[DD-PBE0 on HSE06 geometries] monoclinic zirconia, Ti substitutional on Zr, charge -2, spin 1, about C1 symmetry, nucleus: O with 3 Zr at 2.12 to 2.18 Å and 1 Ti at 2.35 Å, 2.35 Å from the atom with the most spin: isotropic hyperfine interaction with the oxygen-17 nucleus = 0.77 MHz, axial component of the ¹⁷O hyperfine tensor, (A∥ − A_iso)/2 = 0.74 MHz, ¹⁷O quadrupolar coupling constant C_Q = 0.76 MHz, atomic spin population (Voronoi partitioning) = 0.032 electrons
[r²SCAN] amorphous indium gallium zinc oxide with an atomic ratio of In:Ga:Zn = 2:1:1, Zn atom (bonded to 4 O; 3.08 Å from the defect) at an O vacancy holding one H (charge +1; as H on metal; the missing O was bonded to 1 In and 2 Ga; nearest metals In at 1.9 Å, Ga at 2.4 Å, Ga at 2.7 Å, Zn at 3.2 Å and Zn at 3.3 Å) (remark: not checked against measurements; a learned potential made the glass; without the cell's charged background, about 0.2 eV higher per unit of positive charge; with the core hole its sign may differ): initial-state Zn 1s core-level shift (CLS) from the mean Zn binding energy in the defect-free film = -0.33 eV, initial-state contribution to the Zn 1s binding energy shift, referenced to the same atom with no defect present = -0.10 eV
[harmonic transition-state theory on rev-vdW-DF2] CHCHCHCCH_ad → CHCHCHC_ad + CH_ad on NiSi(010) (Ni/Si-term., b < a < c) (remark: this method missed its lab check on barriers; the surface itself rearranges): log10 of the forward rate constant in s⁻¹ at 200 °C = -0.9, log10 of the forward rate constant in s⁻¹ at 300 °C = 1.4, log10 of the forward rate constant in s⁻¹ at 400 °C = 3.1, log10 of the reverse rate constant in s⁻¹ at 300 °C, per site at unit coverages = -2.5
[RPBE//rev-vdW-DF2] reaction Al(Cp)* → Al* + (Cp)* on Al/Ni-terminated NiAl(110): activation barrier relative to the adsorbed reactant = 2.25 eV, transition-state level on the energy profile, with the gas-phase reactant as zero = 0.54 eV